Simulation summary

| crystal | symmetry | case | functional | remark | result |
|---|---|---|---|---|---|
| CoPt2O6 | - | (10-10) surface slab, thickness: approx. 13 Å, indexing: ordered cell, substitution: Se for outermost O | HSE03 | - | maximum local spin moment 3.111 μB |
| Pt2Si | P31m | substitutional Ta on the Pt site (11-fold site), site fraction 1/18 | PBEsol | - | c 3.636 Å; ⟨dNN⟩ (dopant site, 11-fold coordination) 2.857 Å; relative change in volume per atom 1.088 % |
| Na2TiTeO6 | R-3 | - | r2SCAN | - | cell volume per atom 11.0 Å^3/atom |
| HfTiNi2Si2 | R3m | neutral Ni vacancy (next to 3 Hf, 4 Si and 1 Ti), 24 atoms/cell | HSE06 | - | computed largest gap near EF 0.372 eV; computed gap between the highest occupied and lowest unoccupied levels 0.372 eV |
| Au2Ag3 | R-3m | - | r2SCAN+SOC | - | cell volume per atom 17.3 Å^3/atom |
| CsSrF3 | Pm-3m | substitutional S on the F site, site fraction 1/21 | SevenNet-0 (machine-learned potential) | - | substitutional energy 5.11 eV |
| Hf5TiTe6 | P-62m | - | r2SCAN+rVV10+SOC | - | excess enthalpy over a mechanical mixture of P-6m2 TiTe and P-6m2 HfTe 4.897 meV/atom |
| Sr2LaInTe4 | P2/m | substitutional Sb on the Te site (next to 2 In, 1 La and 3 Sr), site fraction 1/16 | HSE06 | doubtful: it includes the strain energy of another functional's geometry | substitutional energy 1.81 eV |
| Ti4CO | I41md | (110) surface, 9.9 Å film | HISS | - | computed electronic band gap 0.00 eV |
| Ga5Ge | Cmmm | - | PBEsol | - | density of states within about 0.2 eV of the Fermi energy 0.364 states/eV per atom |
| Al6P2As3Sb | P3m1 | neutral P-on-As antisite (site 3 of 3), 48-atom host supercell, chemical potentials taken from the elemental phases | MS0 | doubtful: it includes the strain energy of another functional's geometry | formation energy E_f -0.29 eV |
| Na2CoSnO4 | P2/m | substitutional Pb on the Sn site, site fraction 1/4 | PBEsol+DMFT | - | largest lasting magnetic moment of any d shell in the paramagnetic regime 2.880 μB; maximum short-time (τ = 0) d-shell moment 2.903 μB |
| Rb2TeBrCl3I2 | Cm | - | PBEsol | - | E_form -1.21 eV per atom |
| CuBSe2 (0 1 0) | Pna2_1 | 7.3 Å thick film | HSE06 | - | EA 3.23 eV |
| RbNaZnS2 (1 0 0) | C2/c | 10.1 Å thick film | MS1 | - | EA 2.82 eV |
| Mn3Fe2Co2 (11-20) | R-3m | 4.8 Å thick film | PBEsol+DMFT | - | largest lasting magnetic moment of any d shell in the paramagnetic regime 1.599 μB; maximum short-time (τ = 0) d-shell moment 2.610 μB; quasiparticle mass renormalisation 2.301 |